formula; symmetry; method; result
monoclinic Ca₄FeO₅; C2, no. 5; r²SCAN+U; "maximum on-site magnetic moment 3.45 μ_B; magnetization 0.00 T; FM stabilisation energy against the most favourable competing order -15 meV per magnetic atom"
rhombohedral Hf₂BeAl₃; R3̄m, no. 166; r²SCAN; atomic volume 16.1 A^3/atom